Simulation summary

Y2MnS4 in Cmc21, (010) facet, top layer S, then S and Y, from the bulk band edges / HSE / ionization potential (IP): 6.58 eV